We ran r²SCAN on Sc3Pd12Ga in P4/mmm, tetragonal and found that its resistivity times mean free path along worst axis is 20.2 ×10⁻¹⁶ Ω m². We ran r²SCAN on Mg3Pd2PtIn3 in P-62m and found that its resistivity times mean free path along worst axis is 16.9 ×10⁻¹⁶ Ω m². We ran r²SCAN on La2Pt4In3Si in P-4m2, tetragonal and found that its resistivity times mean free path along worst axis is 31.0 ×10⁻¹⁶ Ω m². We ran r²SCAN on ScAl5 in Cmmm, orthorhombic and found that its resistivity times mean free path along worst axis is 15.0 ×10⁻¹⁶ Ω m². When CaIrGa2Al2 in Pmma, orthorhombic is calculated with r²SCAN, the resistivity times mean free path along worst axis is 31.9 ×10⁻¹⁶ Ω m². We ran r²SCAN on MnCo2Al3 in P4/mmm, tetragonal and found that its resistivity times mean free path along worst axis is 122 ×10⁻¹⁶ Ω m². We ran r²SCAN on Hf2Ti4Sn3N3 in C2/c, monoclinic and found that its resistivity times mean free path along worst axis is 32.1 ×10⁻¹⁶ Ω m². We ran r²SCAN on Mg2Al3 in R-3m, rhombohedral and found that its resistivity times mean free path along worst axis is 8.43 ×10⁻¹⁶ Ω m². We ran r²SCAN on NbReSi in Ima2 and found that its resistivity times mean free path along worst axis is 46.5 ×10⁻¹⁶ Ω m². When LaCu9Zn3 in C2/m, monoclinic is calculated with r²SCAN, the resistivity times mean free path along worst axis is 17.3 ×10⁻¹⁶ Ω m². We ran r²SCAN on La5Ir2Sn2 in Cmce and found that its resistivity times mean free path along worst axis is 41.8 ×10⁻¹⁶ Ω m². When Mg5In4 in I4/mmm, tetragonal is calculated with r²SCAN, the resistivity times mean free path along worst axis is 10.6 ×10⁻¹⁶ Ω m².